- amorphous Si3N4 film surface with NH2 and NH site densities of 4.3 and 4.3 nm⁻², respectively, reaction Ru(tmm)(CO)3 → Ru(tmm)(CO)2* + CO (Ru(tmm)(CO)3 = tricarbonyl(trimethylenemethane)ruthenium) at a full inhibitor layer of butyltrihydroxysilane (bound by Si(nBu)(OH)3 + NH2* → SiC4H11O3* + NH3; 3.4 per nm²), less one molecule per cell,, lateral cell area: 1.16 nm²: r²SCAN+rVV10 (remark: one patch of a glass that a learned potential made; the reference layer relaxed to a lower form; the slab has a lower form) Bader charge on the reacting N atom in the transition state -1.58 e, Bader charge on the reacting Ru atom in the transition state 0.85 e, Bader charge on the reacting C atom in the transition state 1.14 e